Simulation summary

With r2SCAN meta-GGA, we obtain for Sr₂PtO₄ (space group #65) (remark: without LO-TO splitting) a highest Γ-point phonon frequency of 529 1/cm.

With DFT (PBEsol), we obtain for Ta₅Pt (space group #65) a cell volume per atom of 17.1 Å³ per atom.

With HSE06 hybrid DFT, we obtain for K₂CaSn₂S₄ (space group #12) (biaxially strained by +1.2% in the (100) plane) a calculated band gap E_g of 1.61 eV.

With B1WC, we obtain for CaAgSb (space group #216) a calculated E_g^dir of 1.053 eV.

With PBEsol+D3(BJ), we obtain for CdSnSe₂ (space group #123) (remark: doubtful) an average electron speed at the Fermi level of 7.461 10⁵ m/s.

With DFT (PBEsol), we obtain for AuAlSiSe₄ (space group #82) a bulk modulus B_0 of 43 GPa.

Calculations on Mg₃GaN (space group #221) with vdW-DF2 yield an E_f of -0.45 eV/atom.

With HSE06 hybrid DFT, we obtain for LaRu (space group #194) (remark: without LO-TO splitting) a highest Γ-point phonon frequency of 300 1/cm.

Calculations on Y₃PtGa₃Si₂ (space group #189) with r2SCAN meta-GGA yield a density of states within about 0.2 eV of the Fermi energy of 0.409 states/eV per atom.

Calculations on MgHg₂S₃ (space group #9) (+3.6% uniaxial deformation along [010]) with r2SCAN+rVV10 yield a cell volume per atom of 24.6 Å³ per atom.

With HSE06 hybrid DFT, we obtain for CaScZnGa (space group #216) a density of states within about 0.2 eV of the Fermi energy of 0.399 states/eV per atom and an average electron speed at the Fermi level of 5.545 10⁵ m/s.

Calculations on Rb₂LiBi (space group #63) (biaxially strained by +1% in the (001) plane) with PET-OMat-S (machine-learned potential) yield a cell volume per atom of 43.2 Å³ per atom.

Calculations on Sr₃AsBr₃ (space group #221) with PET-OMAD-S+D3(BJ) (machine-learned potential) yield a longitudinal wave velocity of the polycrystalline aggregate of 3.840 km/s, a polycrystalline shear wave velocity of 2.186 km/s and a Θ_D (elastic) of 226.8 K.

Calculations on CsLaS₂O₈ (space group #164) with DFT (PBEsol) (remark: without LO-TO splitting) yield a highest Γ-point phonon frequency of 1254 1/cm.

With evGW0@r2SCAN, we obtain for ScCuO2 (space group P-421m) a calculated band gap E_g of 1.95 eV. In experiments on ScCuO2 (phase not stated), the optical gap is 3.3 eV.

Calculations on Cu5S2SeTe2 (space group R3m) with r2SCAN meta-GGA yield a cell volume per atom of 20.6 Å³ per atom.

With HSE06+D3(BJ), we obtain for Te₄As₃PI₄ (space group #156) (+2.4% uniaxial deformation along [11̄00]) a calculated E_g^dir of 1.406 eV.

Calculations on TlAlPAs (space group #115) with r2SCAN+D3(BJ) yield an E_f of -0.24 eV/atom.

Calculations on Al₅As₃O₃ (space group #25) with r2SCAN meta-GGA yield a cell volume per atom of 19.2 Å³ per atom.

Calculations on Mg₂CdZnTe₄ (space group #115) with PET-OMat-S+D3(BJ) (machine-learned potential) yield a second-order elastic constant C44 of 18.23 GPa, a Hill-averaged Poisson ratio of 0.347, a longitudinal wave velocity of the polycrystalline aggregate of 3.477 km/s, a polycrystalline shear wave velocity of 1.684 km/s and a Θ_D (elastic) of 177.1 K.

With r2SCAN meta-GGA, we obtain for Mg2HgZnS4 (space group P3m1) (at 1 GPa) (remark: without LO-TO splitting) a highest Γ-point phonon frequency of 393 1/cm.

Calculations on Fr2PdH6 (space group Fm-3m) with optB86b-vdW yield a G_VRH of 4.86 GPa, an aggregate Young's modulus Y (VRH) of 13.09 GPa, a second-order elastic constant C11 of 20.54 GPa, a second-order elastic constant C12 of 10.91 GPa and a second-order elastic constant C44 of 4.90 GPa.

With DFT (PBEsol), we obtain for Ag₂B₂Se₃S (space group #1) an E_f of -0.08 eV/atom.

With PBEsol+U, we obtain for ZrCoBi (space group F-43m) a cell volume per atom of 18.9 Å³ per atom.